r2SCAN+D3(BJ) gives Bi3Te4 (C2/m, #12) a D_calc of 7.833 g/cm3, an average nearest-neighbor distance of 3.095 Å and a mean separation ⟨d⟩ between tellurium and its 3 closest neighbors of 3.116 Å.